PET-OMat-S (machine-learned potential) predicts that tetragonal Mn3Pd2 (P4/mmm, no. 123) (remark: not the ground state) has an elastic constant C44 of 74.94 GPa, a Poisson's ratio (Hill average) of 0.327, a longitudinal speed of sound in a polycrystal of 4.723 km/s, a transverse speed of sound in a polycrystal of 2.397 km/s and an elastic Debye temperature of 326.4 K.